Within r2SCAN meta-GGA, the 197Au Mössbauer spectrum of Sc6Ag5Au (Cmmm) is found to have an Au quadrupole splitting of -0.14 mm/s, a main component Vzz of the EFG tensor at Au of -1.25 ×10²¹ V/m² and a quadrupole asymmetry parameter for gold of 0.49.

Within r2SCAN meta-GGA, the 193Ir Mössbauer spectrum of MgIrGe2 (Cmcm) is found to have an Ir quadrupole splitting of -1.04 mm/s, a main component Vzz of the EFG tensor at Ir of -6.57 ×10²¹ V/m² and a quadrupole asymmetry parameter for iridium of 0.41.

Within r2SCAN meta-GGA, 197Au Mössbauer spectroscopy of Hf₃AuGa₃ (C2/m) is found to have an Au quadrupole splitting of 2.02 mm/s, a main component Vzz of the EFG tensor at Au of 18.6 ×10²¹ V/m² and a quadrupole asymmetry parameter for gold of 0.41.

193Ir Mössbauer spectroscopy of IrNb₄S₈ (P6₃/mmc) was studied in r2SCAN meta-GGA, where its Ir quadrupole splitting equals 0.21 mm/s, its main component Vzz of the EFG tensor at Ir equals 1.37 ×10²¹ V/m² and its quadrupole asymmetry parameter for iridium equals 0.00.

Within r2SCAN meta-GGA, 193Ir Mössbauer spectroscopy of La₈RhIr₃Au₄ (R3̄m) is found to have an Ir quadrupole splitting of -0.67 mm/s, a main component Vzz of the EFG tensor at Ir of -4.32 ×10²¹ V/m² and a quadrupole asymmetry parameter for iridium of 0.19.

197Au Mössbauer spectroscopy of Ca₃Au₂Zn₄ (C2/m) was studied in r2SCAN meta-GGA, where its Au quadrupole splitting equals 2.72 mm/s, its main component Vzz of the EFG tensor at Au equals 25.7 ×10²¹ V/m² and its quadrupole asymmetry parameter for gold equals 0.04.

197Au Mössbauer spectroscopy of Mg₃AgAu₂ (P4/mmm) was studied in r2SCAN meta-GGA, where its Au quadrupole splitting equals -0.21 mm/s, its main component Vzz of the EFG tensor at Au equals -1.99 ×10²¹ V/m² and its quadrupole asymmetry parameter for gold equals 0.00.

Within r2SCAN meta-GGA, 197Au Mössbauer spectroscopy of PdAu₂Ga₈ (C2/m) is found to have an Au quadrupole splitting of 0.78 mm/s, a main component Vzz of the EFG tensor at Au of 6.35 ×10²¹ V/m² and a quadrupole asymmetry parameter for gold of 0.99.

193Ir Mössbauer spectroscopy of TiIrZn₂ (P2₁/m) was studied in r2SCAN meta-GGA, where its Ir quadrupole splitting equals -1.56 mm/s, its main component Vzz of the EFG tensor at Ir equals -10.0 ×10²¹ V/m² and its quadrupole asymmetry parameter for iridium equals 0.24.

The 193Ir Mössbauer spectrum of CaRhIrAl2 (P4/nmm) was studied in r2SCAN meta-GGA, where its Ir quadrupole splitting equals -0.60 mm/s, its main component Vzz of the EFG tensor at Ir equals -3.87 ×10²¹ V/m² and its quadrupole asymmetry parameter for iridium equals 0.00.

197Au Mössbauer spectroscopy of MnAu₂Zn₅ (I4/mmm) was studied in r2SCAN meta-GGA, where its Au quadrupole splitting equals 0.69 mm/s, its main component Vzz of the EFG tensor at Au equals 6.48 ×10²¹ V/m² and its quadrupole asymmetry parameter for gold equals 0.00.

Within r2SCAN meta-GGA, 197Au Mössbauer spectroscopy of Mg₃Au₂Ga₂ (Cmmm) is found to have an Au quadrupole splitting of -0.82 mm/s, a main component Vzz of the EFG tensor at Au of -7.68 ×10²¹ V/m² and a quadrupole asymmetry parameter for gold of 0.15.